Simulation summary

| Formula | Case | Method | Breaking Si-H bond distance at the TS [Å] | Magnitude of the imaginary vibrational wavenumber at the saddle point, slab kept rigid [cm-1] | q$_{Bader}$(ads) at the TS [e] | Zero-point energy correction to the forward activation energy [eV] |
|---|---|---|---|---|---|---|
| SiH$_{2}$CH$_{3}$–H bond-breaking step SiH$_{3}$CH$_{3}$* → SiH$_{2}$CH$_{3}$* + H* on Si-terminated t-MoSi$_{2}$(112) with 1.8 C$_{6}$H$_{6}$ nm⁻² preadsorbed | surface cell area 1.65 nm² | rev-vdW-DF2 | 1.71 | 258 | -0.29 | -0.06 |